DFT results

r²SCAN+SOC predicts that Zr2MgTi5Ru4 (I4mm) (close pair) has a density of electronic states g(E) within roughly 0.4 eV on either side of the Fermi level of 0.674 states/eV per atom. DFT-r2SCAN predicts that a Sn substitutional on Ge (Sn_{Ge}) in CaGePt (P31m) (substitution level 1/9) has a density of electronic states g(E) within roughly 0.4 eV on either side of the Fermi level of 0.407 states/eV per atom. DFT-HSE06 gives a Pb substitutional on In (Pb_{In}) in InNbTa (I4mm) (substitution level 1/9) a density of electronic states g(E) within roughly 0.4 eV on either side of the Fermi level of 0.522 states/eV per atom. rev-vdW-DF2 gives a Ti substitutional on Zr (Ti_{Zr}) (13-fold site) in OSn2Zr6 (P4/mnc) (substitution level 1/24) a density of electronic states g(E) within roughly 0.4 eV on either side of the Fermi level of 0.724 states/eV per atom. DFT-r2SCAN gives a P substitutional on N (P_{N}) in Co2FeInN (P4/mmm) (substitution level 1/6) a density of electronic states g(E) within roughly 0.4 eV on either side of the Fermi level of 0.464 states/eV per atom, a spin polarisation in the vicinity of the Fermi level of -52.03 %, a net spin magnetization integrated over the cell of 26.35 Bohr magnetons and a maximum site-projected spin moment of 2.288 Bohr magnetons. vdW-DF2 gives N3Ti4 (Cmmm) a density of electronic states g(E) within roughly 0.4 eV on either side of the Fermi level of 0.516 states/eV per atom. r²SCAN+D3(BJ)-ATM predicts that a Si substitutional on C (Si_{C}) in CHf2N (R3m) (substitution level 1/7) has a density of electronic states g(E) within roughly 0.4 eV on either side of the Fermi level of 0.293 states/eV per atom. r²SCAN+SOC gives Ca substituting for La in La3TiBi5 (P63/mcm) (1 in 12) a density of electronic states g(E) within roughly 0.4 eV on either side of the Fermi level of 0.354 states/eV per atom. DFT-HSE06 predicts that Ru substituting for Ag in α′-Ag3In (Pm-3m) (1 in 24) has a density of electronic states g(E) within roughly 0.4 eV on either side of the Fermi level of 0.310 states/eV per atom. r²SCAN+D3(BJ)-ATM gives Pt3Ti2Zr3 (P6_3/mcm) a density of electronic states g(E) within roughly 0.4 eV on either side of the Fermi level of 0.880 states/eV per atom. rev-vdW-DF2 gives 2H-TaS2 (P63/mmc) a density of electronic states g(E) within roughly 0.4 eV on either side of the Fermi level of 0.637 states/eV per atom. DFT-PBEsol predicts that AlCaPt (Pbcm) has a density of electronic states g(E) within roughly 0.4 eV on either side of the Fermi level of 0.467 states/eV per atom, a G_VRH of 33.75 GPa, an E_Hill of 88.45 GPa, a Voigt-Reuss-Hill Poisson ratio ν_VRH of 0.310, a vL (polycrystal) of 4.150 km/s and a transverse wave speed cT in a polycrystalline solid of 2.177 km/s. DFT-r2SCAN gives InNi3 (P6_3/mmc) a density of electronic states g(E) within roughly 0.4 eV on either side of the Fermi level of 0.823 states/eV per atom, a spin polarisation in the vicinity of the Fermi level of -46.01 % and a maximum site-projected spin moment of 0.324 Bohr magnetons. DFT-HSE06 predicts that PtSTe (P21/m) has a density of electronic states g(E) within roughly 0.4 eV on either side of the Fermi level of 0.237 states/eV per atom. AM05 predicts that CuNi8 (I4/mmm) has a density of electronic states g(E) within roughly 0.4 eV on either side of the Fermi level of 1.545 states/eV per atom, a spin polarisation in the vicinity of the Fermi level of -61.49 % and a maximum site-projected spin moment of 0.585 Bohr magnetons. DFT-r2SCAN predicts that CeP2Ru2 (I4/mmm) has a density of electronic states g(E) within roughly 0.4 eV on either side of the Fermi level of 0.927 states/eV per atom. DFT-r2SCAN gives a S substitutional on Se (S_{Se}) in La2RhSe (R-3m) (substitution level 1/7) a density of electronic states g(E) within roughly 0.4 eV on either side of the Fermi level of 0.526 states/eV per atom. DFT (LDA) gives Hf3TaAl2C2 (P3m1) a density of electronic states g(E) within roughly 0.4 eV on either side of the Fermi level of 0.340 states/eV per atom. HSEsol gives the neutral N vacancy (V_{N}) in CNNbTa (P6_3mc) (simulation box of 32 atoms) a density of electronic states g(E) within roughly 0.4 eV on either side of the Fermi level of 0.248 states/eV per atom. DFT-PBEsol predicts that an Al substitutional on Ni (Al_{Ni}) in NiSiZr (P4/nmm) (substitution level 1/8) has a density of electronic states g(E) within roughly 0.4 eV on either side of the Fermi level of 0.558 states/eV per atom. DFT-PBEsol gives a Zr substitutional on Ta (Zr_{Ta}) (site 1 of 3) in InTa5 (C2/m) (substitution level 1/20) a density of electronic states g(E) within roughly 0.4 eV on either side of the Fermi level of 0.890 states/eV per atom. DFT-PBEsol gives In6La5Y (C2/m) (remark: doubtful: it relaxed to a cell whose proportions differ from the given one's by over 8%) a density of electronic states g(E) within roughly 0.4 eV on either side of the Fermi level of 0.728 states/eV per atom. DFT-r2SCAN gives an Al substitutional on Ga (Al_{Ga}) in Ca4GaP (P4/mmm) (25% Al-doped) a density of electronic states g(E) within roughly 0.4 eV on either side of the Fermi level of 0.405 states/eV per atom. DFT-HSE06 predicts that a neutral V-on-Mo antisite in V2MoAu (P4/mmm) (32-atom cell) has a density of electronic states g(E) within roughly 0.4 eV on either side of the Fermi level of 0.812 states/eV per atom. optB88-vdW gives Ca5Ir3O12 (P-62m) a density of electronic states g(E) within roughly 0.4 eV on either side of the Fermi level of 0.531 states/eV per atom. DFT-HSE06 gives the neutral Au vacancy (V_{Au}) in AuCa2Sr2 (C2/m) (simulation box of 30 atoms) a density of electronic states g(E) within roughly 0.4 eV on either side of the Fermi level of 0.853 states/eV per atom. AM05 gives the neutral C vacancy (V_{C}) in CGe3Sn2 (Cm) (simulation box of 30 atoms) a density of electronic states g(E) within roughly 0.4 eV on either side of the Fermi level of 0.262 states/eV per atom. HSE12 gives a neutral Ni vacancy (7-fold site) in Ca3Pt2Ni7 (R-3m) (36-atom cell) a density of electronic states g(E) within roughly 0.4 eV on either side of the Fermi level of 0.216 states/eV per atom, a spin polarisation in the vicinity of the Fermi level of 10.66 %, a net spin magnetization integrated over the cell of 15.09 Bohr magnetons and a maximum site-projected spin moment of 0.942 Bohr magnetons. r²SCAN+SOC gives the neutral Zr vacancy (V_{Zr}) (3-fold site) in InN3Zr4 (P6_3/mmc) (simulation box of 48 atoms) a density of electronic states g(E) within roughly 0.4 eV on either side of the Fermi level of 0.312 states/eV per atom. LDA (VWN) gives In6Pt (P4/mmm) a density of electronic states g(E) within roughly 0.4 eV on either side of the Fermi level of 0.481 states/eV per atom. DFT-PBEsol gives Li substituting for Ag in Y2AgSn (P4/mmm) (1 in 8) a density of electronic states g(E) within roughly 0.4 eV on either side of the Fermi level of 0.785 states/eV per atom. DFT-HSE06 predicts that Ti5Si3 (P63/mcm) has a density of electronic states g(E) within roughly 0.4 eV on either side of the Fermi level of 0.411 states/eV per atom.